First-principles data

1. Si(CH₃)₂(OC(CH₃)(CHC(CH₃)(O)))* → Si(CH₃)(OC(CH₃)(CHC(CH₃)(O)))* + CH₃* on the Ir(111) surface: harmonic transition-state theory on optB88-vdW//rev-vdW-DF2 (remark: the same calculation in rev-vdW-DF2 missed its lab check on barriers) log10 of the forward rate constant in s⁻¹ at 200 °C 7.9, log10 of the forward rate constant in s⁻¹ at 300 °C 8.6, log10 of the forward rate constant in s⁻¹ at 400 °C 9.1, log10 of the reverse rate coefficient in s⁻¹ per surface site at 300 °C, for unit coverages of the reacting species 5.2
2. Mn substituting for Al at the metastable form of the Σ5 (310)[001] symmetric tilt grain boundary in θ-CuAl2, one solute atom per 0.91 nm²: DFT-r2SCAN (remark: not checked against measurements) E_seg at the most stable segregation site, relative to a substitutional site in bulk CuAl₂ (negative if bound) -0.39 eV
3. Hf(MeCp)2Me(OMe) adsorbed on amorphous SiO2 with 4.1 F per nm², molecularly adsorbed at 0.69 per nm²: r2SCAN+rVV10 (remark: not checked against measurements; partly dissociated, with a bond stretched by over 18%; one small patch, and a learned potential made the glass; the surface is metastable, as it has a lower form) adsorption energy E_ads (negative = exothermic) -0.87 eV
4. *AlHI → *AlH + *I on the Al/Rh-terminated RhAl(110) facet: rev-vdW-DF2 (remark: this method puts whole depositions too far uphill; a bond is so stretched that an adsorbate may be little more than its pieces) reaction energy with each species adsorbed separately -0.10 eV
5. elementary step CHC(O)O* + * → CHCO* + O* on Cu(111): harmonic transition-state theory on optB88-vdW//rev-vdW-DF2 (remark: the same calculation in rev-vdW-DF2 missed its lab check on barriers) log10 of the forward rate constant in s⁻¹ at 200 °C 9.3, log10 of the forward rate constant in s⁻¹ at 300 °C 10.0, log10 of the forward rate constant in s⁻¹ at 400 °C 10.4, log10 of the reverse rate coefficient in s⁻¹ per surface site at 300 °C, for unit coverages of the reacting species 8.8
6. cubic NbC [Fm3̄m, cubic], solute Cu atoms, chemical potentials bounded by the elemental phases or spontaneous vacancy formation, competing compounds not considered: DFT-r2SCAN (remark: not checked against measurements; this route is in doubt) Nb-rich equilibrium activation enthalpy of interstitial diffusion, with its most stable site as the zero of energy 5.17 eV, C-rich equilibrium activation enthalpy of interstitial diffusion, with its most stable site as the zero of energy 5.11 eV
7. clean Mo(110), surface Mo atom (bonded to 10 Mo, and to Si of the adsorbate; 0.1 Å above the adsorbate-free surface's top heavy atom) beside the adsorbed product of the step SiH3(NiPr2) → SiH3* + NiPr2*, adsorbed at an areal density of 0.89/nm²: r2SCAN on r2SCAN+rVV10 geometries (remark: the product may have lower forms) atoms-in-molecules (AIM) charge on Mo in the ground state 0.09 e, Bader charge of Mo with the core hole (hole charge included) -0.39 e
8. amorphous Al₂O₃ with 7.2×10¹⁴ OH/cm², reaction O-H* + SiH3Cl → O-SiH3* + HCl, 10 Pa gas pressure, 1.11 nm² cell: transition-state theory on rev-vdW-DF2//r2SCAN+rVV10 (remark: this method missed its lab check on sticking probabilities; a higher saddle may lie on the way; one patch of a glass that a learned potential made; other bonds change too; the saddle may be that of another motion; the slab has a lower form) log10(k_rev/s⁻¹) at 250 °C 5.9, log10 of the reactive sticking coefficient at 250 °C -4.0